Simulation summary

When a C atom (in C13H17HfO4; bonded to O and 3 C) of the adsorbed product of the step O-Hf(MeCp)2(OMe)* + O3 → O-Hf(MeCp)(OMe)(MeCpO3)* (earlier: Hf(MeCp)2Me(OMe) binds at O-H and loses Me as CH4) on low-cristobalite SiO₂ (101) facet terminated by single silanols at 4.9/nm² (at a coverage of 0.61/nm²) is calculated with PBEsol ΔSCF on r2SCAN+rVV10 geometries (remark: not checked against measurements; the product may have lower forms), the core-level C 1s binding-energy shift (relative to C bonded to 3 C and Hf in gaseous Hf(MeCp)2Me(OMe)) is 2.06 eV.
When a C atom (bonded to 3 H and N; one of 2 alike) of intact adsorbed 1,3-dimethylimidazol-2-ylidene on Si(100)-(2×1) with two Cl atoms per dimer, one at each end (at a coverage of 0.85/nm²) is calculated with r2SCAN ΔSCF on r2SCAN+rVV10 geometries (remark: not checked against measurements; a bond of the surface opens), the core-level C 1s binding-energy shift (relative to C bonded to 3 H and N in gaseous IMe) is -0.38 eV, the initial-state part of the C 1s shift (relative to C bonded to 3 H and N in gaseous IMe) is 1.67 eV and the final-state (screening) part of the C 1s shift (relative to C bonded to 3 H and N in gaseous IMe) is -2.05 eV.
When a C atom (bonded to 1 O at 1.40 Å and 3 C at 1.63 to 1.67 Å; bonded to the added O; 0.9 Å into the 4H-SiC from the interface at the Si face (0001) of 4H-SiC) at a C dangling bond (backed by three C, a C on a Si site of the top layer) with added OH (charge 0; 0.2 Å into the amorphous SiO2 from the interface at the Si face (0001) of 4H-SiC) in a stack of SiO₂/4H-SiC stack with (0001) and (000-1) interfaces (model 4) is calculated with PBEsol ΔSCF on HSE06 geometries (remark: atoms' shifts narrowly missed their lab check; one small model of the interface), the C 1s core-level shift relative to the mean binding energy inside defect-free 4H-SiC is 4.03 eV, the C 1s binding energy shift due to initial-state effects, relative to the line averaged over the 4H-SiC interior before the defect is introduced is 3.64 eV and the final-state contribution to the C 1s core-level shift relative to the mean line inside defect-free 4H-SiC is 0.39 eV.
When a C atom (bonded to 3 H and C) of intact adsorbed EtOH on clean α-Al₂O₃(0001) surface (at a coverage of 0.73/nm²) is calculated with HSE06 ΔSCF on r2SCAN+rVV10 geometries (remark: not checked against measurements), the core-level C 1s binding-energy shift (relative to C bonded to 3 H and C in gaseous EtOH) is -0.21 eV.
When a C atom (bonded to 2 H and 2 C; one of 2 alike) of intact adsorbed trimethyl(pyrrolidino)silane on bare Ru(0001) (coverage 0.99 per nm²) is calculated with r2SCAN ΔSCF on r2SCAN+rVV10 geometries (remark: not checked against measurements; the hole is probably overscreened in this small cell), the core-level C 1s binding-energy shift (relative to C bonded to 2 H and 2 C in gaseous SiMe3(NC4H8), after adding the adsorbate-free surface's work function) is -0.01 eV and the final-state (screening) part of the C 1s shift (relative to C bonded to 2 H and 2 C in gaseous SiMe3(NC4H8), after adding the adsorbate-free surface's work function) is -1.86 eV.
We ran PBEsol ΔSCF on r2SCAN+rVV10 geometries on a C atom (bonded to 2 H, O and C) of intact adsorbed EtOH on bare Mo(110) (coverage 0.89 per nm²) (remark: not checked against measurements) and found that its core-level C 1s binding-energy shift (relative to C bonded to 2 H, O and C in gaseous EtOH, after adding the adsorbate-free surface's work function) is -1.00 eV.
When a C atom (in C4H10Ga; bonded to 3 H and C; C-C 1.53 Å) of reacted GaEt3 (split into C4H10Ga (on W) and C2H5 (on W)) on clean W(110) (at a coverage of 0.88/nm²) is calculated with PBEsol ΔSCF on r2SCAN+rVV10 geometries (remark: not checked against measurements; other products may be lower; a charge-transfer final state, so the main line may lie higher), the C 1s core-level shift vs. C bonded to 3 H and C in gaseous TEGa (adsorbate-free surface work function added) is -0.77 eV.
We ran r2SCAN ΔSCF on r2SCAN+rVV10 geometries on a C atom (in C3H5O; bonded to O and C, and to O of the surface) of reacted EtCOOH (split into C3H5O (on Ir and O) and OH (on Ir)) on Ir(111) with one fcc-bound O atom per four top-layer Ir atoms (2×2 periodicity) (at a coverage of 0.98/nm²) (remark: not checked against measurements; other products may be lower) and found that its C 1s core-electron binding energy shift (ΔCEBE) from C bonded to 2 O and C in an isolated EtCOOH molecule, with the adsorbate-free slab's work function added is -2.30 eV, its initial-state part of the C 1s shift (relative to C bonded to 2 O and C in gaseous EtCOOH, after adding the adsorbate-free surface's work function) is 1.11 eV and its final-state (screening) part of the C 1s shift (relative to C bonded to 2 O and C in gaseous EtCOOH, after adding the adsorbate-free surface's work function) is -3.41 eV.
We ran PBEsol ΔSCF on r2SCAN geometries on C on O's site next to C on O's site in monoclinic HfO2 (P21/c) (charge 0, on the O site with 4 Hf at 2.14 to 2.25 Å and the O site with 3 Hf at 2.04 to 2.14 Å, atom: C with 1 C at 1.39 Å and 4 Hf at 2.14 to 2.49 Å, part of the defect) (remark: such values missed their lab check) and found that its C 1s XPS chemical shift vs. interstitial C (q = +4) is -8.78 eV.
When a C atom (bonded to H, O and C, and to N of the surface) of intact adsorbed MeCHO on amorphous Si₃N₄ slab terminated by NH₂ (4.3 nm⁻²) and NH (4.3 nm⁻²) (at a coverage of 0.86/nm²) is calculated with PBEsol ΔSCF on r2SCAN+rVV10 geometries (remark: not checked against measurements; one small patch, and a learned potential made the glass; the surface is metastable, as it has a lower form; at best metastable, as a reacted form is lower), the core-level C 1s binding-energy shift (relative to C bonded to H, O and C in gaseous MeCHO) is -2.96 eV.
When a C atom (in C3H5O; bonded to 2 H and 2 C) of reacted EtCOOH (split into C3H5O (on Ni and Si) and OH (on Si)) on bare NiSi (010) substrate (Pnma axes, b < a, c) (at a coverage of 0.89/nm²) is calculated with PBEsol ΔSCF on r2SCAN+rVV10 geometries (remark: not checked against measurements; the thin slab distorts; the surface is metastable, as it has a lower form; other products may be lower), the core-level C 1s binding-energy shift (relative to C bonded to 2 H and 2 C in gaseous EtCOOH, after adding the adsorbate-free surface's work function) is -2.33 eV.
We ran r2SCAN ΔSCF on r2SCAN+rVV10 geometries on a C atom (bonded to 3 C and Pt) of intact adsorbed Pt(MeCp)Me3 on clean a-InGaZnO₄ slab (at a coverage of 0.86/nm²) (remark: not checked against measurements; one small patch, and a learned potential made the glass) and found that its core-level C 1s binding-energy shift (relative to C bonded to 3 C and Pt in gaseous Pt(MeCp)Me3) is 0.53 eV, its initial-state part of the C 1s shift (relative to C bonded to 3 C and Pt in gaseous Pt(MeCp)Me3) is 1.58 eV and its final-state (screening) part of the C 1s shift (relative to C bonded to 3 C and Pt in gaseous Pt(MeCp)Me3) is -1.05 eV.
We ran PBEsol ΔSCF on r2SCAN+rVV10 geometries on a C atom (in C9H24HfN3; bonded to 3 H and N; one of 3 alike) of the adsorbed product of the step Hf(NEtMe)4 → Hf(NEtMe)3* + NEtMe* on bare monoclinic ZrO2(-111) (coverage 0.75 per nm²) (remark: not checked against measurements; the product may have lower forms) and found that its C 1s binding energy shift vs. C bound to 3 H and N in gaseous TEMAH is -0.17 eV.